DFT results

Formula  System  Method  Remark  Result
CHCCH2O(a) → CHCCHO(a) + H(a) on the Co(0001) facet  -  rev-vdW-DF2  -  dTS(C-H), breaking bond 1.41 Å; magnitude of the TS imaginary frequency with the slab atoms held fixed 731 1/cm; transition-state net Bader charge of the adsorbate -1.17 e; ZPE correction to Ea,fwd -0.15 eV
wurtzite GaN  Zn_Ga–Cd_Ga center, global-minimum configuration found for each charge state  r2SCAN  not checked against measurements  minimum principal component of the elastic dipole tensor for q = 0 (positive = expansive) 8.3 eV; intermediate principal elastic dipole component, charge 0 (sign convention: positive = expansive) 9.6 eV; highest principal component of the elastic dipole tensor, P_max (charge state 0, positive for expansion of the host) 15.8 eV
reaction SiH3N(CH3)2* → N(CH3)2* + SiH3* on Si-terminated Mo3Si(110) precovered with 3.7 N(CH3)2 per nm²  simulation cell of 1.35 nm² in the surface plane  optB88-vdW//rev-vdW-DF2  the same calculation in rev-vdW-DF2 missed its lab check on clean surfaces' barriers; the layer rearranges into a higher form than its reference, and a lower one may exist; the search may have missed a lower arrangement of the layer  forward barrier Ea,fwd, referenced to the adsorbed reactant 1.46 eV; coverage-induced shift of the transition-state energy from its clean-surface value, both relative to the gas phase 0.66 eV
amorphous mixed oxide of indium, gallium and zinc in the atomic proportions 2:3:1  Ga atom (bonded to 4 O at 1.83 to 1.90 Å), no defects, quench #6  r2SCAN with semicore states  such values missed their lab check; a learned potential made the glass; the sign means little, as η is near 1  C_Q (e²qQ/h) of ⁷¹Ga 16.5 MHz